compound & symmetry & case & functional & remark & result \\
\hline
MgPbSnSe$_{3}$ & P3m1 & - & GGA-PBEsol & - & Hill shear modulus 29.18 GPa; modulus of elasticity (Hill average) 74.87 GPa; elastic modulus C$_{11}$ 91.42 GPa; elastic modulus C$_{12}$ 35.89 GPa; elastic modulus C$_{13}$ 44.07 GPa; elastic modulus C$_{33}$ 86.78 GPa \\
NbRhAs$_{2}$ & Pnma & substitutional nickel on the rhodium site, sublattice concentration 1/8 & MACE-MPA-0 (machine-learned potential) & - & substitutional energy 0.4 eV \\
W$_{3}$GaAl$_{3}$Ge$_{2}$ & C2 & (001) surface, 20.0 Å thin film & PET-OMat-S (machine-learned potential) & - & specific surface energy 1.7 J/m^2 \\
RuCoCu2Al6 & P3m1 & neutral Al vacancy (site 4 of 6), 40-atom cell, from the pure elements & SCAN+rVV10 & doubtful: it includes the strain energy of another functional's geometry & E$_{f}$ 3.4 eV \\
Cs2MnBr6 & Fm-3m & (110) surface, 11.2 Å film & r2SCAN+rVV10 & doubtful: it includes the strain energy of another functional's geometry & specific surface energy 0.2 J/m^2 \\
BaIrPdIn$_{2}$ & P4/nmm & - & GGA-PBEsol & without LO-TO splitting & ω$_{max}$(Γ) 174 cm⁻¹ \\
perovskite YGaO3 & Pnma & - & RS-DDH & - & calculated maximum gap around the Fermi energy 6.468 eV; calculated E$_{LUMO}$ − E$_{HOMO}$ 6.468 eV \\
Ru$_{2}$IrSi$_{3}$ & P4/mmm & (101) surface, 8.4 Å thin film & mBEEF & - & average DOS within approximately ±0.2 eV of the Fermi level 0.390 states/eV per atom \\
Ti3MoSi4 & Cmc21 & neutral Mo vacancy, 32-atom cell, from the pure elements & HSE06 hybrid DFT & doubtful: it includes the strain energy of another functional's geometry & E$_{f}$ 1.7 eV \\
Ba$_{2}$Ir$_{3}$O$_{8}$ & C2/m & (110) surface, 11.1 Å thin film & GGA-PBEsol & - & electron work function 3.5 eV \\
MnPd10 & C2/m & (001) surface, 11.8 Å film & r2SCAN meta-GGA & doubtful & specific surface energy 1.8 J/m^2 \\
Sr3Ta2TiO9 & P-3m1 & - & OFR2 & - & average DOS within approximately ±0.4 eV of the Fermi level 0.225 states/eV per atom \\
Zr$_{2}$NiP$_{2}$ & P6$_{3}$/mmc & (11$\bar{2}$0) surface, 5.6 Å thin film & r2SCAN meta-GGA & - & average nearest-neighbor distance ⟨d$_{NN}$⟩ 2.417 Å; film thickness measured between the outermost atomic centers 4.122 Å; shortest nearest-neighbor distance 2.169 Å \\
Mg$_{2}$PtPd & Cmmm & - & GGA-PBEsol & - & ΔH$_{f}$ -0.8 eV/atom \\
Pt$_{4}$S$_{4}$SeTe$_{3}$ & Cm & substitutional bromine on the sulfur site (site 1 of 3), sublattice concentration 1/12 & GGA-PBEsol & - & substitutional energy 0.6 eV \\
TaWMoSi6 & I4mm & neutral Si vacancy (next to 1 Mo, 5 Si and 4 W), 36-atom cell, from the pure elements & r2SCAN-L & doubtful: it includes the strain energy of another functional's geometry & E$_{f}$ 2.4 eV \\